HSE06 gives Ga-site Re (Re_Ga) in monoclinic Ga₂O₃ (charge +3, spin 1/2, on the Ga site with 6 O at a mean 2.00 Å, about Cs symmetry, nucleus: O with 1 Re at 1.89 Å and 2 Ga at 1.96 Å, 1.89 Å from the atom with the most spin) a p-orbital spin population in the atom's PAW sphere of -0.019 electrons. HSE06 predicts that the O vacancy paired with Zr-site Si (V_O–Si_Zr) in monoclinic ZrO₂ (P2₁/c, No. 14) (charge -1, spin 1/2, on the O site with 3 Zr at a mean 2.09 Å, about C1 symmetry, nucleus: O with 1 Si at 1.69 Å and 2 Zr at 2.10 to 2.22 Å, 1.69 Å from the atom with the most spin) has a p-orbital spin population in the atom's PAW sphere of 0.023 electrons. HSE06 predicts that Al on Ga's site next to Mg on Ga's site in wurtzite GaN (P63mc) (charge 0, spin 1/2, about C1 symmetry, nucleus: N with 3 Ga at 1.90 to 1.91 Å and 1 Mg at 2.04 Å, 3.34 Å from the atom with the most spin) (remark: may not be the lowest state of this charge; not fully relaxed; the cell is far too small for this state) has a p-orbital spin population in the atom's PAW sphere of 0.023 electrons. HSE06 gives Al-site Ge paired with Al-site Ge (Ge_Al–Ge_Al) in 2H-AlN (charge +1, spin 1/2, about Cs symmetry, nucleus: N with 2 Ge at 1.82 to 2.20 Å and 2 Al at 1.87 Å, 2.2 Å from the atom with the most spin) (remark: this charge is never the stable one) a p-orbital spin population in the atom's PAW sphere of 0.132 electrons. HSE06 gives Si-site Ge paired with Si-site Ge (Ge_Si–Ge_Si) in β-Si₃N₄ (charge -1, spin 1/2, about C1 symmetry, nucleus: N with 2 Si at 1.66 to 1.69 Å and 1 Ge at 1.93 Å, 1.93 Å from the atom with the most spin) (remark: this charge is never the stable one) a p-orbital spin population in the atom's PAW sphere of 0.094 electrons. HSE06 gives Hf-site Zr paired with Hf-site Ba (Zr_Hf–Ba_Hf) in monoclinic HfO₂ (charge -1, spin 1/2, about C1 symmetry, nucleus: O with 3 Hf at 2.05 to 2.12 Å, 2.66 Å from the atom with the most spin) (remark: this charge is never the stable one) a p-orbital spin population in the atom's PAW sphere of 0.019 electrons. HSE06 predicts that Al-site Si paired with Al-site C (Si_Al–C_Al) in sapphire (Al₂O₃) (charge -1, spin 1/2, about C1 symmetry, nucleus: O with 1 Si at 1.63 Å and 2 Al at 1.84 to 1.85 Å, 2.48 Å from the atom with the most spin) has a p-orbital spin population in the atom's PAW sphere of 0.015 electrons. HSE06 gives O-site S (S_O) in hafnium zirconium oxide HfZrO₄ (Pc, No. 7) (polar orthorhombic phase, Hf and Zr in alternate (001) planes, charge +3, spin 1/2, on the O site with 2 Hf and 1 Zr at a mean 2.11 Å, about C1 symmetry, nucleus: O with 2 Hf at 2.11 to 2.43 Å and 2 Zr at 2.24 to 2.27 Å, 2.54 Å from the atom with the most spin) (remark: this charge is never the stable one) a p-orbital spin population in the atom's PAW sphere of 0.018 electrons. HSE06 gives interstitial Cu paired with Si-site Ge (Cuᵢ–Ge_Si) in low quartz (SiO₂) (charge 0, spin 1/2, about C1 symmetry, nucleus: O with 1 Si at 1.60 Å and 1 Ge at 1.77 Å, 3.44 Å from the atom with the most spin) (remark: this charge is never the stable one) a p-orbital spin population in the atom's PAW sphere of 0.029 electrons. HSE06 gives Zn-site Mg paired with Zn-site Ag (Mg_Zn–Ag_Zn) in wurtzite ZnO (charge 0, spin 1/2, about C1 symmetry, nucleus: O with 4 Zn at 1.98 to 2.00 Å, 3.05 Å from the atom with the most spin) a p-orbital spin population in the atom's PAW sphere of 0.009 electrons. HSE06 gives the O vacancy paired with Y-site Al (V_O–Al_Y) in C-type Y₂O₃ (charge +1, spin 1/2, on the Y site with 6 O at a mean 2.28 Å, about C1 symmetry, nucleus: O with 1 Al at 1.87 Å and 3 Y at 2.37 to 2.53 Å, 2.37 Å from the atom with the most spin) a p-orbital spin population in the atom's PAW sphere of 0.009 electrons.